Task: estimate the HISS result for defect complex of an oxygen vacancy and an added nitrogen atom near the a-SiO2/a-InGaZnO4 heterointerface (model 2) (a-SiO2 side of interface 1, d = 0.4 Å) (remark: one site in one model; the same calculation in HSE06 missed its lab check).
Answer: +1/0 trap level above the valence band edge of amorphous InGaZnO4 1.58 eV and 0/-1 trap level above the valence band edge of amorphous InGaZnO4 1.97 eV